monoclinic ZrO2 (P21/c), Os on Zr's site, net spin 1 μB at charge -1 and 0 μB at charge -2 | DFT (r2SCAN) | mass-weighted displacement ΔQ between the charge states (-1/-2): 4.19 amu^½ Å | largest displacement of an atom between the charge states (-1/-2): 0.25 Å
uncovered (110) face of tungsten, C atom (in C3H9Si; bonded to 3 H and Si) of reacted SiHMe3 (split into C3H9Si (on W) and H (on W)), coverage 0.88 per nm² | r2SCAN ΔSCF on r2SCAN+rVV10 geometries (remark: its lab check passed, but had no case like this; other products may be lower) | core-level C 1s binding energy (from the Fermi level, calibrated to one measured line): 283.77 eV
amorphous SiO2 with 4.1 OH per nm², reaction acetone → C3H6O* (in which the surface's O-Si bond parts), 1.45 nm² cell | r2SCAN+rVV10 (remark: not checked against measurements; one patch of a glass that a learned potential made; the slab has a lower form) | reaction energy (from the separated reactants to the adsorbed products): -1.30 eV
wurtzite AlN with Mg on 12.5% of the cation sites and Si on 12.5% of the cation sites, stress-free, one quasi-random Al36Mg6Si6N48 cell, lowest unconstrained path found for polarization reversal in 48 formula units | DFT-PBEsol (remark: not checked against measurements) | switching barrier: 75.4 meV per formula unit